Computed values

- C6H12O6Re2S2 (P-1), P = 4 GPa: TASK (remark: doubtful) electron effective mass 3.07 mₑ
- Ta2Ni2AlIn (P-4m2): HISS (remark: doubtful) electron effective mass 0.15 mₑ
- WMoAs2Br2 (P3m1), +2% biaxial strain in the (0001) plane: LDA electron effective mass 0.45 mₑ
- La4SeS3O4 (Cm), P = 2 GPa: LAK electron effective mass 0.60 mₑ
- CaGeTe2 (P4/mmm): LDA electron effective mass 0.11 mₑ
- Ga2AlB2N5 (Imm2), +1.8% [010]/[001] shear strain: r2SCAN (remark: doubtful: two programs disagree under PBEsol) electron effective mass 0.44 mₑ
- GaAl4AsSb4 (Imm2): r2SCAN electron effective mass 0.12 mₑ
- GeMg3O4 (R-3m): r2SCAN electron effective mass 1.02 mₑ
- CsLi2Cl3 (P-4m2): MN12-SX electron effective mass 0.43 mₑ
- Pb5ZnSeTe5 (P3m1): TASK electron effective mass 0.20 mₑ
- H6SeSBr2 (R3m), ε_biax = +1% in the (0001) plane: r2SCAN+D3(BJ) (remark: doubtful: it relaxed to a cell whose proportions differ from the given one's by over 8%) electron effective mass 0.52 mₑ
- ZnTlGaSe2Te2 (C2): PBEsol (remark: doubtful: the gap is so narrow that the bands may be inverted) electron effective mass 0.17 mₑ